First-principles data

formula, case, theory, remark, result
chlorine-terminated Si(001)-2×1 surface with SB steps in the rebonded configuration, "reaction GeH4(g) + Cl* → GeH3* + HCl(g) (exchange with a surface group; the two bonds swap partners) at a surface Si atom that is rebonded to a step, A = 4.73 nm² per surface cell", transition-state theory on r2SCAN+rVV10, not checked against measurements, "log10(rate/s⁻¹) per free site from the gas at 1 Torr, 400 °C -8.4; log10(rate/s⁻¹) per free site from the gas at 1 Torr, 600 °C -5.6; log10(rate/s⁻¹) per free site from the gas at 1 Torr, 800 °C -3.8; log10(rate/s⁻¹) per free site from the gas at 1 Torr, 1000 °C -2.6; log k (base 10, s⁻¹) referenced to the adsorbed state, T = 400 °C -0.4"
"hydroxylated (101) surface of α-cristobalite SiO2, 4.9 OH nm⁻², all single silanols", "reaction O-SiMe3* + O3 → O-SiMe2(CH2-OOOH)* (oxidant's insertion; following O-H* + SiMe3(NMe2) → O-SiMe3* + HNMe2; the grafted Si is bonded to one O of the surface), A = 1.63 nm² per surface cell", transition-state theory on rev-vdW-DF2//r2SCAN+rVV10, not checked against measurements; a spin crossing wasn't calculated; one determinant describes ozone poorly, "log10(rate/s⁻¹) per free site from the gas at 1 Torr, 100 °C -3.0; log10(rate/s⁻¹) per free site from the gas at 1 Torr, 200 °C -1.9; log10(rate/s⁻¹) per free site from the gas at 1 Torr, 300 °C -1.0; log10(rate/s⁻¹) per free site from the gas at 1 Torr, 400 °C -0.4; log k (base 10, s⁻¹) referenced to the adsorbed state, T = 100 °C 3.9; log k (base 10, s⁻¹) referenced to the adsorbed state, T = 200 °C 5.7"